Calculated properties

## In2Ga3AlAs6 in C222, biaxially strained by +1.5% in the (001) plane
GW (G₀W₀@HSE06) results
theoretical smallest direct gap: 1.129 eV

## Mg3ZnSe3Te in Pm
HISS results
theoretical smallest direct gap: 3.263 eV

## LaSn2BiO6 in R-3
LAK results
theoretical smallest direct gap: 1.692 eV

## krypton in P63/mmc, +2% uniaxial strain parallel to [1-100]
r2SCAN+D3(BJ) results
theoretical smallest direct gap: 8.028 eV
expt.: unstrained Kr (solid, Fm-3m): band gap 11.7 eV (from Wannier series limit, n=2 and 3 lines, optical exciton series)

## wolframite-type InVO4 in P2/c, +2% biaxial strain in the (100) plane, other dimensions held
PBE0 results
theoretical smallest direct gap: 3.647 eV

## SiGe5O12 in Cm, pressurized to 6 GPa
HSE03 results
theoretical smallest direct gap: 5.488 eV

## Sn6H18F2N2Pd in C2/m, pressurized to 3 GPa
GW (G₀W₀@PBE) results
theoretical smallest direct gap: 3.393 eV

## CuGaSi2O6 in R3, biaxially strained by -1% in the (0001) plane
rSCAN results
theoretical smallest direct gap: 0.989 eV

## HfZrSi2C4 in P3m1, +4.5% biaxial strain in the (0001) plane, other dimensions held
DFT-PBEsol results
theoretical smallest direct gap: 1.066 eV

## C3H9ClSi in P21/m, pressurized to 0.5 GPa
DD-RSH-CAM results
theoretical smallest direct gap: 9.768 eV

## Si3Ge5O16 in P1, pressurized to 3 GPa
HSE12 results
theoretical smallest direct gap: 6.808 eV

## C5H13Cl3N2Zn in P21, pressurized to 4 GPa
r2SCAN+rVV10 results
theoretical smallest direct gap: 5.971 eV